Relaxed structures from a DFT study of the gas-phase reaction Ti(N(CH3)2)4 + SiH3NHSiH3 → Ti(N(SiH3)2)(N(CH3)2)3 + HN(CH3)2; second reactant: a molecular model of an imide bridge, surface modeled: silicon nitride

They can include metastable forms and fragments. Learned potentials proposed many of the starting structures.

A free molecule (6 C, 24 H, 4 N, 2 Si and 1 Ti atoms, singlet), relaxed in ωB97X-D3(BJ):
37
pbc="F F F"
Ti 0.07 0.044 0.048
C 1.53 2.698 0.119
H 2.314 2.943 -0.624
H 0.57 3.07 -0.267
H 1.764 3.253 1.048
N 1.456 1.274 0.359
C 2.688 0.686 0.845
H 2.991 1.114 1.82
H 3.525 0.837 0.135
H 2.568 -0.403 0.985
C -1.82 -1.433 1.615
H -2.19 -1.513 0.579
H -2.618 -0.953 2.213
H -1.68 -2.461 2.002
N -0.588 -0.668 1.663
C -0.103 -0.444 3.008
H 0.107 -1.399 3.527
H 0.824 0.146 2.988
H -0.844 0.111 3.616
C 0.253 -2.706 -1.115
H -0.181 -3.014 -2.085
H 1.112 -3.372 -0.905
H -0.504 -2.882 -0.337
N 0.656 -1.315 -1.135
C 1.672 -1.04 -2.135
H 1.943 0.027 -2.128
H 2.591 -1.63 -1.95
H 1.313 -1.288 -3.152
Si -2.359 1.954 0.078
H -1.598 2.328 1.304
H -3.651 1.346 0.508
H -2.679 3.206 -0.663
N -1.403 0.889 -0.86
Si -1.819 0.283 -2.409
H -2.967 1.065 -2.958
H -2.247 -1.144 -2.36
H -0.696 0.393 -3.377

The products' complex (8 C, 31 H, 5 N, 2 Si and 1 Ti atoms, singlet), relaxed in ωB97X-D3(BJ):
47
pbc="F F F"
Ti 0.003 -0.136 -0.002
C 0.279 2.931 0.95
H 0.026 4.006 1.001
H 1.342 2.83 0.689
H 0.126 2.468 1.933
N -0.517 2.223 -0.059
C -0.347 2.829 -1.385
H -0.93 2.266 -2.125
H -0.661 3.889 -1.399
H 0.713 2.78 -1.665
C 0.109 -0.743 2.894
H 0.474 -0.044 3.674
H 0.972 -1.301 2.503
H -0.561 -1.47 3.394
N -0.571 -0.042 1.824
C -1.812 0.543 2.279
H -2.472 -0.218 2.74
H -2.385 0.984 1.449
H -1.652 1.338 3.037
C 2.297 0.615 -1.716
H 1.479 0.622 -2.452
H 2.829 1.585 -1.787
H 3.012 -0.174 -2.025
N 1.786 0.385 -0.383
C 2.825 0.369 0.623
H 2.396 0.211 1.623
H 3.383 1.327 0.647
H 3.565 -0.436 0.44
C 1.551 -2.749 -0.365
H 1.332 -3.551 -1.099
H 2.284 -2.071 -0.819
H 2.025 -3.234 0.513
N 0.353 -2.032 0.004
C -0.65 -2.92 0.566
H -0.313 -3.351 1.53
H -0.873 -3.765 -0.112
H -1.591 -2.38 0.748
Si -0.929 -1.463 -2.562
H -1.608 -1.165 -3.861
H 0.527 -1.464 -2.857
H -1.341 -2.841 -2.188
N -1.363 -0.239 -1.43
H -1.497 2.307 0.187
Si -3 0.201 -1.28
H -3.154 1.632 -0.87
H -3.734 0.035 -2.564
H -3.729 -0.587 -0.242

The reactants' complex (8 C, 31 H, 5 N, 2 Si and 1 Ti atoms, singlet), relaxed in ωB97X-D3(BJ):
47
pbc="F F F"
Ti -0.018 0.203 -0.829
C 2.899 -0.361 -0.334
H 3.542 -0.397 -1.236
H 2.871 0.681 0.015
H 3.393 -0.967 0.448
N 1.562 -0.84 -0.619
C 1.548 -2.221 -1.061
H 0.535 -2.521 -1.376
H 2.218 -2.373 -1.931
H 1.872 -2.916 -0.263
C -1.996 -0.008 -3.036
H -2.265 -0.956 -3.542
H -2.205 0.816 -3.747
H -2.664 0.115 -2.17
N -0.612 -0.003 -2.611
C 0.321 -0.173 -3.708
H 0.158 -1.13 -4.241
H 1.358 -0.163 -3.336
H 0.222 0.641 -4.453
C 0.776 2.346 0.785
H 0.854 1.433 1.4
H 0.066 3.025 1.296
H 1.771 2.832 0.792
N 0.343 2.025 -0.562
C 0.235 3.169 -1.437
H -0.496 3.907 -1.052
H -0.096 2.848 -2.435
H 1.206 3.692 -1.544
C -1.938 -1.69 0.383
H -1.174 -2.373 -0.018
H -2.134 -1.997 1.429
H -2.871 -1.85 -0.193
N -1.489 -0.312 0.303
C -2.461 0.617 0.847
H -3.425 0.57 0.301
H -2.086 1.649 0.783
H -2.687 0.397 1.91
Si 1.208 -1.898 2.981
H 1.278 -2.421 4.372
H 0.817 -2.999 2.061
H 2.581 -1.462 2.603
N 0.041 -0.639 2.926
H -0.381 -0.482 2.009
Si -0.542 0.323 4.222
H -0.53 1.77 3.865
H -1.942 -0.012 4.61
H 0.339 0.105 5.398
